CaZr4O9 (C2/m) was studied in r2SCAN, where its r2SCAN-calculated gap in the absence of spin-orbit effects equals 2.38 eV.